Compound  Space group  Case  Theory  Remark  Ionization energy [eV]
(100) TlNbOF₄ surface  C2, #5  13.9 Å film  HSE06  -  8.7
(11-20) HgGeSe surface  P3m1, #156  9.8 Å film  MS0  -  4.7
strontium calcium sulfide (SrCa₅S₆)  C2/m, #12  (010) face, 6.0 Å film  rev-vdW-DF2  -  4.3
ZrBrCl  P2₁/m, #11  sheet, 2 layers  rVV10  -  4.6
strontium scandium oxide (Sr₂Sc₂O₅)  C2/m, #12  (001) face, 11.1 Å film  PBEsol  -  5.4
(110) Ba₄GeBr₄ surface  C2/m, #12  13.5 Å film  HSE06  -  3.0
K2PtH4  P42/mnm  (100) surface, 5.6 Å film  r2SCAN  -  4.9
zirconium lead oxide (ZrPbO₄)  I4₁/a, #88  (110) face, 5.5 Å film  HSE06  -  6.8
(100) Sr₂HgAsSb surface  Cmc2₁, #36  4.6 Å film  PBEsol  -  3.4
strontium zinc oxide (Sr₂Zn₃O₅)  -  (010) film, about 8 Å thick (on the ordered crystal's own axes), with Hg for the outermost Zn  PBEsol  -  4.6
indium telluride (In₃Te₂)  -  (11-20) film, about 9 Å thick, with Sc for the outermost In  PBEsol  -  4.2
WTe₂ (tungsten(IV) telluride)  P-6m2, #187  sheet, 1 layer  r2SCAN  -  4.8
BaMgGe  P213  (110) surface, 15.3 Å film  HSE06  -  2.6
BaSrZnP2  Cmc21  (010) surface, 8.3 Å film  BLYP  -  1.4
1T-SnSSe  -  sheet, 2 layers  HSE06@PBE  doubtful  6.9
lithium strontium arsenide (LiSrAs)  Pnma, #62  (010) face, 9.0 Å film  r2SCAN  -  3.2
AgNCO  P2₁/m, #11  sheet, 2 layers  r²SCAN+D3(BJ)  -  7.5
ordered In₀.₅Ga₀.₅S₀.₅Te₀.₅  R3m, #160  sheet, 3 layers  rVV10  doubtful  6.0
WO₂Cl₂ (tungstyl chloride)  -  substitutional S impurity at the Cl site (S_Cl) in a sheet, 12.5% S  PBEsol  doubtful  6.9
Sb₆S₂Se₂Te₅  C2/m, #12  sheet, 1 layer  rVV10  -  5.3
MgVO3  Cmcm  (010) surface, 5.1 Å film  r²SCAN+rVV10  -  5.1
PtSSe  P-3m1, #164  sheet, 4 layers  rVV10  -  4.6
(11-20) Na₂ZrTeO₆ surface  R-3, #148  11.1 Å film  sX-LDA  -  7.8
Y3Sc2AlN6  C2/m  (010) surface, 14.7 Å film  r2SCAN  -  2.9
Ca₃N₂ (tricalcium dinitride)  P-3m1, #164  (11-20) face, 7.7 Å film  HSE06  -  3.1
HfO₂ (hafnium(IV) oxide)  C2/m, #12  (110) face, 8.9 Å film  HSE06  -  8.2
(010) SrAu₂SiSe₄ surface  I222, #23  19.3 Å film  r2SCAN  -  5.4
(100) Ag₂TeI₄ surface  I4/m, #87  12.0 Å film  WC  -  5.9
SmOF (samarium oxide fluoride)  Pnma, #62  (001) face, 6.8 Å film  PBEsol  -  4.6
(100) ordered CdSe₀.₅Te₀.₅ surface  Pmn2₁, #31  8.9 Å film  r2SCAN  -  5.8
Bi3SbSe6  P21/m  (010) surface, 6.1 Å film  N12  doubtful: the cells may differ in a second way, such as a distortion that only some of them made, so their differences needn't come from the stated change  4.9
CsNiBr₃ (caesium nickel bromide)  P6₃/mmc, #194  (11-20) face, 7.4 Å film  HISS  -  7.2